Computed values

At the r2SCAN meta-GGA level, a (10-11) slab of Co2PdNi2 (with a thickness of about 9 Å, orientation given in the ordered crystal's own axes) shows an electronic density of states near the Fermi level (within about 0.2 eV) of 1.030 states/eV per atom, an electron spin polarization in an energy window around E_F of -69.70 % and a maximum site-projected spin moment of 2.031 μ_B.

At the HSE06 hybrid DFT level, the CaRh2GeP(100) surface [I4mm, no. 107] (thickness t = 6.0 Å) (remark: doubtful) shows an electronic density of states near the Fermi level (within about 0.2 eV) of 0.313 states/eV per atom.